Simulation summary

DFT-HSE06 run on Sc2RuIr (P4/mmm) finished: bulk modulus B = 169 GPa
MACE-MPA-0 (machine-learned potential) run on CoIr5 (P4/mmm) finished: bulk modulus B = 360 GPa
DFT-PBEsol run on cubic NiCuIn (F-43m) finished: bulk modulus B = 111 GPa
DFT (LDA) run on triclinic Ca3At2I4 (P-1) finished: bulk modulus B = 16 GPa
PET-MAD-S 1.6 (machine-learned potential) run on trigonal Mg6Pd2Ga (P-3m1) finished: bulk modulus B = 59 GPa
DFT-PBEsol run on tetragonal Ti2IrNiCu2Al2 (P-4m2) finished: bulk modulus B = 179 GPa
DFT-PBEsol run on tetragonal HfCoAl5 (P4/mmm) finished: bulk modulus B = 121 GPa
rVV10 run on rhombohedral InGeTe3 (R-3) finished: bulk modulus B = 27 GPa
MACE-MPA-0 (machine-learned potential) run on InAl3SbAs3 (Pm) finished: bulk modulus B = 63 GPa
DFT-PBEsol run on tetragonal ordered ScMg0.5Zn0.5 (P4/mmm) finished: bulk modulus B = 61 GPa
DFT-PBEsol run on rhombohedral ordered InP0.4Sb0.6 (R3m) finished: bulk modulus B = 49 GPa
MACE-MPA-0 (machine-learned potential) run on Sn5GeSi3C3 (Cm) finished: bulk modulus B = 90 GPa